r²SCAN with spin–orbit coupling run on TiNiGe [Pnma] (remark: The undoped crystal's own electrons and holes change the coefficient by 10 μV/K or more up to 10²¹ per cm³ at 300 K, up to 10²¹ at 600 K and up to 10²¹ at 900 K, and the second set's often at heavier doping and lower temperature too. Those values, of which some even have their sign reversed, hang on the overlap, and on giving electrons and holes the same relaxation time. HSE06 gives these bands no gap) finished: undoped conductivity over relaxation time (a, 300 K) = 11 ×10¹⁸ per Ω m s, undoped conductivity over relaxation time (a, 600 K) = 13 ×10¹⁸ per Ω m s, undoped conductivity over relaxation time (a, 900 K) = 18 ×10¹⁸ per Ω m s, undoped conductivity over relaxation time (b, 300 K) = 28 ×10¹⁸ per Ω m s, undoped conductivity over relaxation time (b, 600 K) = 34 ×10¹⁸ per Ω m s, undoped conductivity over relaxation time (b, 900 K) = 42 ×10¹⁸ per Ω m s
DFT-r2SCAN run on SrCa2WO6 [R3] (remark: without LO-TO splitting) finished: highest zone-center phonon = 783 cm-1
HSE06 with spin–orbit coupling run on CaBiCuS3 [P21/m], valence-band holes finished: Seebeck coefficient at 300 K (doping 1e+18 per cm³) = 646 μV/K, Seebeck coefficient at 300 K (doping 1e+19 per cm³) = 447 μV/K, Seebeck coefficient at 300 K (doping 1e+20 per cm³) = 246 μV/K, Seebeck coefficient at 300 K (doping 1e+21 per cm³) = 23 μV/K
HSE06 with spin–orbit coupling run on thenardite-type cadmium orthosilicate, electron transport finished: Seebeck coefficient at 300 K (doping 1e+18 per cm³) = -350 μV/K, Seebeck coefficient at 300 K (doping 1e+19 per cm³) = -166 μV/K, Seebeck coefficient at 300 K (doping 1e+20 per cm³) = -46 μV/K